Task: estimate the GGA-PBEsol result for CaCu6Si2 in P4/mmm.
Answer: ΔEf -0.22 eV/atom

Q: What does HSE give for BCdLiN₂ in I4̄m2 (on the lattice of LiMgBN2)?
A: The me* is 0.49 m₀.

Task: estimate the r²SCAN result for GaN₄ScY₂ in Cmmm.
Answer: reciprocal of the direction-averaged inverse hole effective mass 0.365 m₀, G_VRH 100.5 GPa, aggregate Young's modulus Y (VRH) 252.5 GPa, VRH Poisson's ratio 0.256 and polycrystalline longitudinal elastic wave velocity vl 7.403 km s⁻¹

Q: What does SevenNet-0 (machine-learned potential) give for MgSnBr6 in R-3?
A: The mean atomic volume is 30.8 Å^3/atom.

Q: What does r²SCAN give for O₈Pb₂V₃ in C2/m?
A: The mean atomic volume is 13.4 Å^3/atom.

Task: estimate the GGA-PBEsol result for Ag₂AuF₆Ga in C2/m (remark: doubtful).
Answer: nearest-neighbor distance averaged over all atoms 2.008 Å

Q: What does N12 give for S₄SnTe in P2/m (+4.5% shear strain between [100] and [010]) (remark: doubtful)?
A: The reciprocal of the direction-averaged inverse hole effective mass is 0.767 m₀.

Q: What does HSE give for ZnTe in P6422 (-1.2% biaxial strain in the (11-20) plane)?
A: The me* is 0.09 m₀.
Experimentally, unstrained ZnTe (cubic (Td), F-43m) has an electron mass of 0.12 m_e (single crystal).

Q: What does GGA-PBEsol give for Pb3Mg2Sn3S8 in Cm?
A: The mean Mg-site bond distance (CN = 6) is 2.682 Å.

Task: estimate the GGA-PBEsol result for AgK₅O₂Se in P4/mmm (+2% uniaxial strain along [001]).
Answer: me* 0.53 m₀

Task: estimate the r²SCAN+rVV10 result for carbon bisulfide in P4₂/mnm (+2.25% biaxial strain in the (001) plane).
Answer: mean atomic volume 26.6 Å^3/atom

Task: estimate the PET-OMat-S+D3(BJ) (machine-learned potential) result for In₂S₈Zn₅ in I4̄m2.
Answer: ΔEf -0.79 eV/atom